Computed values

Calculations on the (102) surface of Zr2AlSi3 in Amm2 with the study of adsorption in HSE06 (starting from r2SCAN's structures) yield an adsorption energy E_ads of H at the HSE06 level of -1.07 eV. Calculations on tetragonal TlInSe2 in I4/mcm, no. 140 with r2SCAN meta-GGA yield a crystallographic density Dx of 6.87 g/cm^3, a formation energy with respect to competing phases of -41 meV atom⁻¹ and a cohesive energy of 3.06 eV atom⁻¹. Measurements on it find a density of 7.18 g/cm³ (tetragonal, single crystal, 293 K). With r2SCAN meta-GGA, we obtain for a neutral Lu vacancy in Lu2ZrO5 in Cmcm (Lu-rich) a defect formation energy of 13.62 eV. With r2SCAN+rVV10, we obtain for Nb5SbSe3 in P21/c (no spin) a crystallographic density Dx of 7.84 g/cm^3, a cohesive energy of 5.68 eV atom⁻¹ and an electronic density of states at the Fermi level N(EF) of 0.413 per eV per atom. Calculations on MgAl2N2 in R-3m with r2SCAN meta-GGA yield a volume per atom of 11.3 Å^3/atom. With RPBE, we obtain for the (10-10) surface of Cu3Sn in P63/mmc (slab: large) a DFT-RPBE adsorption energy E_ads of H of -0.12 eV, a CH3 adsorption energy using the revised PBE functional of Hammer, Hansen and Nørskov of 0.85 eV and a relative adsorption energy Ead(H) − Ead(CH3) at the RPBE level of -0.96 eV. Calculations on the (001) surface of Na2HfTeO6 in P21/c with r2SCAN meta-GGA (remark: may be polar) yield a surface formation energy of 1.67 J/m2. With r2SCAN meta-GGA, we obtain for trigonal Ti2Zn2N in P-3m1, no. 164 a volume per atom of 13.3 Å^3/atom.